Calculated properties

wurtzite GaN, Be<sub>Ga</sub>-F<sub>i</sub>, charge 0, atom: N with 1 F at 1.54 Å and 3 Ga at 1.94 to 2.00 Å, 1.5 Å from the defect by HSE06 ΔSCF on r²SCAN geometries (remark: such values missed their lab check) => core-level N 1s binding-energy shift (relative to the perfect crystal) 2.35 eV
the reaction CHCHNH* → CHCHN* + H* on Al-terminated Ni2Al3(10-11) by harmonic transition-state theory on RPBE//rev-vdW-DF2 => log10 of the forward rate constant in s⁻¹ (200 °C) -4.8, log10 of the forward rate constant in s⁻¹ (300 °C) -1.6, log10 of the forward rate constant in s⁻¹ (400 °C) 0.6, log10 of the backward rate constant in s⁻¹ (300 °C, per site at unit coverages) -0.3
lone Zn ad-atom on Mg(0001) by r²SCAN+rVV10 => energy change on exchange with a surface atom -0.390 eV
a-In–Ga–Zn–O with cation ratio In:Ga:Zn = 1:2:1, O atom (bonded to 1 In and 2 Ga at 1.83 to 2.17 Å) (the higher in coupling of 2 such), melt-quench model no. 5, without defects by r²SCAN with semicore states (remark: such values missed their lab check; a learned potential made the glass) => quadrupole coupling C_Q of ¹⁷O 5.55 MHz